Simulation summary

Calculations on a copper dopant on an iron site (Cu_{Fe}) (next to 6 Fe, 2 Ni and 4 Pt) in Fe₃Pt₂Ni₃ [P4mm, No. 99] (1 out of 12) with MACE-MPA-0 (machine-learned potential) yield a substitutional energy of 0.21 eV.

With DFT-PBEsol, we obtain for a mercury dopant on an indium site (Hg_{In}) (10-fold site) in Zn₂In₃ [P6₃/mmc, No. 194] (1 out of 18) (remark: doubtful) a substitutional energy of 0.03 eV.

Calculations on Mg substituting for In in Ag5ZnIn [P4/mmm] (1 in 4) with BEEF-vdW (remark: doubtful: it includes the strain energy of another functional's geometry) yield a substitutional energy of -0.47 eV.

With r2SCAN+D3(BJ), we obtain for a molybdenum dopant on a tantalum site (Mo_{Ta}) in NaBi₂TaO₆ [R3, No. 146] (1 out of 4) (remark: doubtful: it includes the strain energy of another functional's geometry) a substitutional energy of 3.91 eV.

With BEEF-vdW, we obtain for a zinc dopant on a vanadium site (Zn_{V}) in TaV₂ Laves phase [Fd-3m, No. 227] (1 out of 16) (remark: doubtful: it includes the strain energy of another functional's geometry) a substitutional energy of 0.13 eV.

Calculations on a platinum dopant on a copper site (Pt_{Cu}) in SrAgCu [I-4m2, No. 119] (1 out of 10) with DFT-PBEsol yield a substitutional energy of -1.13 eV.

With DFT (r2SCAN), we obtain for an iridium dopant on a cobalt site (Ir_{Co}) (site 1 of 3) in RuCo₅Al₆ [C2/m, No. 12] (1 out of 15) a substitutional energy of -0.99 eV.

With MACE-MPA-0 (machine-learned potential), we obtain for Al substituting for In in PdIn [Pm-3m] (1 in 16) a substitutional energy of -0.50 eV.

With hybrid DFT (HSE06), we obtain for a tungsten dopant on a lutetium site (W_{Lu}) (site 2 of 2) in Lu₂SiO₅ (LSO) [P2₁/c, No. 14] (1 out of 8) a substitutional energy of 7.80 eV.

Calculations on Hf substituting for Sr in BaSrRhGe [R3m] (1 in 7) with r2SCAN+SOC (remark: doubtful: it includes the strain energy of another functional's geometry) yield a substitutional energy of 0.72 eV.

Calculations on Sb substituting for P in BeGePAs [Cc] (1 in 8) with MS0 (remark: doubtful: it includes the strain energy of another functional's geometry) yield a substitutional energy of 1.25 eV.

With DFT-PBEsol, we obtain for a gallium dopant on an aluminum site (Ga_{Al}) in CoNiCuAl [F-43m, No. 216] (1 out of 8) a substitutional energy of 0.37 eV.

With DFT (r2SCAN), we obtain for a lead dopant on a tin site (Pb_{Sn}) in Sr₂Ni₄SnAs₃ [P-4m2, No. 115] (1 out of 4) a substitutional energy of 0.67 eV.

With DFT (r2SCAN), we obtain for an indium dopant on a tin site (In_{Sn}) in Y₄SnBi₂ [I-42d, No. 122] (1 out of 4) a substitutional energy of 0.66 eV.

With DFT (r2SCAN), we obtain for a platinum dopant on a lead site (Pt_{Pb}) (site 2 of 2) in Pb₃O₄ (red lead) [Pbam, No. 55] (1 out of 12) a substitutional energy of 2.51 eV.

Calculations on a bismuth dopant on a sulfur site (Bi_{S}) (site 3 of 3) in enargite-type Cu₃SbS₄ (1 out of 16) with DFT-PBEsol yield a substitutional energy of 1.08 eV.

With DFT (r2SCAN), we obtain for a tantalum dopant on a zirconium site (Ta_{Zr}) in Hf₂ZrRhAu₂Al₃ [Amm2, No. 38] (1 out of 4) a substitutional energy of 1.46 eV.

Calculations on a phosphorus dopant on an oxygen site (P_{O}) in BaIn₂O₄ [I4₁/amd, No. 141] (1 out of 16) with DFT (r2SCAN) (remark: doubtful) yield a substitutional energy of 4.83 eV.

Calculations on a calcium dopant on an yttrium site (Ca_{Y}) in La₂YAlO₆ [R-3, No. 148] (1 out of 4) with BLYP (remark: doubtful: it includes the strain energy of another functional's geometry) yield a substitutional energy of 3.42 eV.

Calculations on a zinc dopant on a silver site (Zn_{Ag}) in CaAg₂S₂ [P-3m1, No. 164] (1 out of 18) with MACE-MPA-0 (machine-learned potential) yield a substitutional energy of -0.54 eV.

Calculations on a cobalt dopant on a manganese site (Co_{Mn}) in SrMnNiAs₂ [I-4m2, No. 119] (1 out of 5) with MACE-MPA-0 (machine-learned potential) yield a substitutional energy of 0.09 eV.

Calculations on a tin dopant on a gallium site (Sn_{Ga}) in ScRu₂Ga₂ [P4/mbm, No. 127] (1 out of 12) with DFT-PBEsol yield a substitutional energy of 0.84 eV.

With MS0, we obtain for a cadmium dopant on a tin site (Cd_{Sn}) in A15 Ta₃Sn (1 out of 8) (remark: doubtful: it includes the strain energy of another functional's geometry) a substitutional energy of 1.63 eV.

With WC, we obtain for an indium dopant on a cadmium site (In_{Cd}) (next to 4 Te) in Mg₂Cd₂SeTe₃ [R3m, No. 160] (1 out of 8) (remark: doubtful: it includes the strain energy of another functional's geometry) a substitutional energy of 0.71 eV.

With hybrid DFT (HSE06), we obtain for a chromium dopant on a cobalt site (Cr_{Co}) in CoSn₂ (cobalt distannide) [I4/mcm, No. 140] (1 out of 8) (remark: doubtful: the cells may be in different spin or electronic states, so their differences needn't come from the stated change) a substitutional energy of -3.34 eV.

Calculations on a silver dopant on a magnesium site (Ag_{Mg}) in Ba₂MgGa₇ [P-4m2, No. 115] (1 out of 4) with DFT (r2SCAN) yield a substitutional energy of 0.29 eV.

Calculations on an antimony dopant on a nickel site (Sb_{Ni}) in Ni₂In₃ [P-3m1, No. 164] (1 out of 12) with DFT (LDA) (remark: doubtful: it includes the strain energy of another functional's geometry) yield a substitutional energy of 2.44 eV.

With DFT-PBEsol, we obtain for a lithium dopant on a silicon site (Li_{Si}) (site 2 of 2) in Pd₂Si (palladium silicide) [P31m, No. 157] (1 out of 9) (remark: doubtful) a substitutional energy of 1.19 eV.

With DFT (r2SCAN), we obtain for a mercury dopant on a zinc site (Hg_{Zn}) (site 2 of 2) in La₄Zn₃Si₅ [P-6m2, No. 187] (1 out of 9) a substitutional energy of 0.37 eV.

With MACE-MPA-0 (machine-learned potential), we obtain for a calcium dopant on a strontium site (Ca_{Sr}) in SrMg₁₁Pt [C2/m, No. 12] (1 out of 4) a substitutional energy of 0.12 eV.

With hybrid DFT (HSE06), we obtain for a palladium dopant on a gold site (Pd_{Au}) in Mg₂Y₃Au₂AgIn [Cm, No. 8] (1 out of 6) a substitutional energy of -0.16 eV.

Calculations on Al substituting for Cd in Mg2CdZnSe4 [P3m1] (1 in 4) with SevenNet-0 (machine-learned potential) yield a substitutional energy of -0.68 eV.